Calculated properties

ordered LiMg0.5Hg0.5 (No. 123)
functional: r2SCAN meta-GGA
θD^el: 237.8 K

SnAs (No. 139)
functional: DFT (PBE)
average DOS within approximately ±0.4 eV of the Fermi level: 0.389 states/eV per atom
Drude ħω_p (rms average over x, y and z): 8.528 eV
in-plane Drude plasma frequency: 8.524 eV
intraband plasma energy for polarisation parallel to the c axis: 8.534 eV
ρ × λ (directional average): 9.766 10⁻¹⁶ Ω m²
basal-plane ρλ: 9.807 10⁻¹⁶ Ω m²

Fe3Ge (0001) (No. 194), slab thickness = 8.1 Å
functional: DFT-LDA
workfunction: 5.12 eV

ordered Sn0.75Ge0.25Sb (No. 164)
functional: PET-OMAD-S (machine-learned potential)
formation energy per atom: 0.05 eV per atom

WMoS3Te (No. 156), neutral sulfur vacancy (site 6 of 6), 48-site supercell
functional: DFT (PBE)
total spin moment ms of the cell: 0.000 Bohr magnetons
largest single-site spin moment (m_max): 0.000 Bohr magnetons

ordered GaP0.5As0.5 (No. 31)
functional: DFT (PBEsol)
mass density: 4.775 g/cc
mean NN distance: 2.376 Å
length of lattice vector a: 3.923 Å
length of lattice vector b: 7.848 Å
length of lattice vector c: 5.542 Å
average distance between Ga and its 4 nearest neighbours: 2.402 Å

Ni2TlSe2 (101) (No. 139), slab thickness = 7.3 Å
functional: r2SCAN meta-GGA
workfunction: 4.87 eV

CdGe2I6 (P-3m1), Sb substituting for Ge, 1 in 8
functional: DFT (PBEsol)
remark: doubtful: the moment doesn't fit the electron count, so bands are partly filled on this k-mesh
total spin moment ms of the cell: 0.620 Bohr magnetons
largest single-site spin moment (m_max): 0.165 Bohr magnetons

PtZnO2 (P4/nmm)
functional: rev-vdW-DF2
volume per atom: 12.4 Å³/atom

α-cristobalite SiO2 (100) (No. 96), slab thickness = 10.1 Å
functional: MACE-MPA-0+D3(BJ) (machine-learned potential)
surface energy γ: 2.05 J m-2
measured: SiO2 (amorphous): mean surface energy = 0.259 J/m² (296 K, surface in air, HF solution calorimetry)

ordered W0.75Mo0.25 (No. 65)
functional: r²SCAN+SOC
formation energy per atom: 0.01 eV per atom

ordered PbTe0.5S0.5 (11-20) (No. 166), slab thickness = 4.4 Å
functional: DFT (PBE)
EA: 3.32 eV

PdSeS (P21/c), neutral S vacancy, 24-atom cell, from the pure elements
functional: DFT (PBEsol)
formation energy E_f: 2.23 eV

ReRu3 (P63/mmc), Mo substituting for Re, 1 in 6
functional: DFT (PBE)
average DOS within approximately ±0.4 eV of the Fermi level: 0.747 states/eV per atom

TaNb3P4 (C2)
functional: DFT (PBEsol)
average distance between Nb and its 6 nearest neighbours: 2.521 Å
average distance between Ta and its 6 nearest neighbours: 2.520 Å

InGaAl4B2P8 (No. 6)
functional: GFN1-xTB (tight binding)
Voigt–Reuss–Hill shear modulus: 39.09 GPa
VRH-averaged elastic modulus E: 101.2 GPa
highest Γ-point phonon frequency of the simulation cell: 590.9 cm⁻¹
ΔH_mix relative to GaAl2BP4 (Pm) and InAl2BP4 (Pm): -25.32 meV per atom
ν (Hill average): 0.295
HV (empirical estimate): 5.902 GPa

rutile GeO2 (P42/mnm), (001) surface, 5.8 Å film
functional: DFT (PBE)
E_vac − E_VBM: 8.07 eV

Ga2AlSb3 (100) (No. 44), slab thickness = 8.7 Å
functional: optB88-vdW
calculated smallest direct gap: 0.866 eV

MnS (110) (No. 225), slab thickness = 10.1 Å
functional: DFT (PBE)
total magnetic moment per atom: 1.78 Bohr magnetons per atom

SnSi2O6 (001) (No. 15), slab thickness = 5.1 Å
functional: DFT-LDA
EA: 5.34 eV

NbWSSe3 (No. 156), neutral tungsten interstitial, 24-site supercell
functional: DFT (PBEsol)
remark: doubtful
average DOS within approximately ±0.4 eV of the Fermi level: 0.337 states/eV per atom

ferroelectric NaNO2 (100), slab thickness = 7.1 Å
functional: PET-OMat-S+D3(BJ) (machine-learned potential)
surface energy γ: 0.33 J m-2

Ge (10-11) (No. 194), slab thickness = 9.3 Å
functional: SCAN
workfunction: 4.48 eV
measured: Ge (Fd-3m): work function = 4.4 eV (300 K, undoped)

W2MoSi5Ge (No. 1)
functional: DFT (PBE)
formation energy per atom: -0.25 eV per atom

WMoO6 (Pmc21), sheet, 1 layer
functional: rVV10
remark: doubtful
E_vac − E_VBM: 8.24 eV

Na3K2F5 (R-3m), neutral F vacancy (site 2 of 3), 30-atom cell, from the pure elements
functional: DFT (PBE)
remark: doubtful: it includes the strain energy of another functional's geometry
formation energy E_f: 6.55 eV

Al4As3PO16 (I-4)
functional: MACE-MPA-0+D3(BJ) (machine-learned potential)
elastic constant C44: 17.18 GPa
highest Γ-point phonon frequency of the simulation cell: 1093 cm⁻¹
ΔH_mix relative to AlAsO4 (I-4) and AlPO4 (I-4): 0.429 meV per atom
ν (Hill average): 0.145
longitudinal wave velocity of the polycrystalline aggregate: 4.114 km s⁻¹
polycrystalline transverse sound velocity: 2.651 km s⁻¹

InGaSeTe (No. 160), neutral tellurium vacancy, biaxial ε∥ = +1%, (0001) plane in the ordered lattice's basis, cell size 28 atoms, μi at pure-element values
functional: DFT-LDA
remark: doubtful: it includes the strain energy of another functional's geometry
formation energy E_f: 1.38 eV

PtCrSb2 (10-10) (No. 164), slab thickness = 3.6 Å
functional: DFT (PBEsol)
average DOS within approximately ±0.2 eV of the Fermi level: 0.642 states/eV per atom
electron spin polarization in an energy window around EF: 37.35 %
largest single-site spin moment (m_max): 3.342 Bohr magnetons

InGa2N3 (P3m1), Ge substituting for Ga (site 4 of 4), 25% Ge
functional: WC
remark: doubtful
total spin moment ms of the cell: 0.007 Bohr magnetons
largest single-site spin moment (m_max): 0.001 Bohr magnetons

ordered Ga0.2Al0.8As (100) (No. 82), slab thickness = 18.0 Å
functional: PET-MAD-S 1.6+D3(BJ) (machine-learned potential)
surface energy γ: 1.59 J m-2

Ge5SiN8 (Pm), Bi substituting for Ge (site 2 of 5), 1 in 10
functional: PBE+D3
remark: doubtful: the moment doesn't fit the electron count, so bands are partly filled on this k-mesh
calculated widest gap in the density of states around EF: 0.796 eV
calculated ε(lowest unoccupied) − ε(highest occupied): 0.000 eV